Computed values

* (100)-oriented monoclinic MnCaCsCl₆ surface (No. 5), 13.8 Å thick: LDA (remark: doubtful: it includes the strain energy of another functional's geometry) specific surface energy 0.24 J m-2
* cubic Cu₅Sc (No. 216): PBEsol ΔH_f -0.18 eV per atom
* rhombohedral Mn₃RhTe₈ (No. 166): MACE-MPA-0 (machine-learned potential) (remark: doubtful: it includes the strain energy of another functional's geometry) ΔH_f -0.30 eV per atom
* hcp Ca (P63/mmc), (0001) surface, 12.8 Å film: OFR2 specific surface energy 0.49 J m-2
* (101̄1)-oriented rhombohedral Ag₂CaLi₂As₂ surface (No. 166), 3.7 Å thick: HSE06 (remark: doubtful: it includes the strain energy of another functional's geometry) specific surface energy 0.89 J m-2
* orthorhombic InPd₄Y₂Ge₃ (No. 21): HSE06 density of electronic states g(E) within roughly 0.4 eV on either side of the Fermi level 0.451 states/eV per atom
* (111)-oriented AuCu3-type In₃Yb surface, 10.5 Å thick: HSE06 work function 3.83 eV
* orthorhombic CuPdMgO₄ (No. 74), substitutional Au impurity at the Cu site, sublattice concentration 1/4: HSE06 (remark: doubtful: the moment doesn't fit the electron count, so bands are partly filled on this k-mesh) calculated largest energy gap near the Fermi level 1.699 eV, calculated electronic gap between occupied and empty levels 0.000 eV, net μ_spin per cell 1 μB, maximum site-projected spin moment 0.746 μB
* (101̄0)-oriented trigonal Cu₄Pd₇Ti surface (No. 164), 11.1 Å thick: PBEsol calculated E_gap 0.00 eV
* orthorhombic Zn₂CaO₃ (No. 71): r²SCAN volume 11.6 Å³ per atom
* trigonal ordered Sn₀.₀₆₂₅Ge₀.₇₅Si₀.₁₈₇₅ (No. 156), neutral Ge-site vacancy (site 5 of 12), relative to the pure elements, supercell of 64 atoms: r²SCAN (remark: doubtful) formation energy 2.54 eV
* cubic In₂Ge (No. 225): PET-OMAD-S (machine-learned potential) ΔH_f 0.11 eV per atom
* orthorhombic Al₉Ru₂Y₃ (No. 71), neutral Al on the Y site (17-fold site), relative to the pure elements, supercell of 28 atoms: BLYP (remark: doubtful: it includes the strain energy of another functional's geometry) formation energy 1.86 eV
* tetragonal Cu₂Pd₃W (No. 123): r²SCAN a-axis length 2.776 Å, lattice constant c 10.78 Å, density 12.60 g/cc, mean nearest-neighbour distance 2.637 Å, minimum nearest-neighbour distance 2.594 Å
* Hf4N3 (R3m), H substituting for N (site 2 of 3), 16.7% H: rev-vdW-DF2 (remark: doubtful: the average over energy may be far from the value at the Fermi level itself, and can even change the other way) density of electronic states g(E) within roughly 0.4 eV on either side of the Fermi level 0.447 states/eV per atom
* (110)-oriented tetragonal Ni₄Si surface (No. 87), 11.5 Å thick: r²SCAN mean nearest-neighbour distance 2.371 Å, slab thickness d between the centres of the outermost atoms 10.41 Å, minimum nearest-neighbour distance 2.327 Å